Formula & Symmetry & Case & Method & Remark & Result \\
\hline
rhombohedral AlGaPd$_6$Ba$_2$ & R-3 & - & HSE & doubtful: it includes the strain energy of another functional's geometry & ΔE$_f$ -0.77 eV per atom \\
trigonal OsCrTlO$_6$ & P312 & neutral interstitial Tl, 27-atom simulation cell & GGA-PBEsol & - & maximum host-atom displacement Δr$_{max}$ 0.341 Å \\
tetragonal Al$_4$ZnAg$_3$Ba$_2$ & P-4m2 & neutral Zn-on-Al antisite defect (site 3 of 3), 30-atom simulation cell & HSE12s & - & DOS near E$_F$ (about ±0.4 eV) 0.465 states/eV per atom \\
SnHf$_3$Se$_6$Te$_2$ & - & two-dimensional (2D) nanosheet & r²SCAN & doubtful & vacuum work function 5.56 eV \\
In2CoNiSb2 & R3m & (11-20) surface, 6.5 Å film & r²SCAN & - & γ$_{surf}$ 0.85 J m⁻² \\
cubic BaZrO3 & Pm-3m & Gd substituting for Ba, 12.5% Gd & GGA-PBEsol & - & lattice constant a 4.165 Å; average nearest-neighbor distance at the 12-coordinate dopant site 2.877 Å; lattice volume change on a per-atom basis -1.126 % \\
trigonal PdRh$_2$Mg$_6$(10-10) & P-3m1 & slab thickness = 7.8 Å & LDA & - & DOS near E$_F$ (about ±0.2 eV) 0.420 states/eV per atom \\
CoPtF6 & R-3 & Ga substituting for Co, 1 in 4 & r²SCAN & - & ΔE$_{sub}$ -1.20 eV \\